First-principles data

Q: What does r2SCAN+rVV10 give for the reaction F* + H* → HF (ligand's removal by adsorbed hydrogen; following HF → F* + H*) on Pt(111) clean surface (surface cell area 1.07 nm²) (remark: its electronic state is in doubt)?
A: The Bader charge of the reacting F atom at the transition state is -0.59 e and the Bader charge of the reacting H atom at the transition state is 0.30 e.

Task: estimate the r2SCAN+rVV10 result for the ligand transfer F* + BFCl2 → Cl* + BF2Cl, which hands Cl to a top Li atom (originally bonded to 5 F) on LiF(100) (1.18 nm² cell) (remark: the saddle covers only a later part of the step).
Answer: Bader charge of the reacting F atom at the transition state -0.88 e, Bader charge of the reacting B atom at the transition state 2.32 e and Bader charge of the reacting Cl atom at the transition state -0.76 e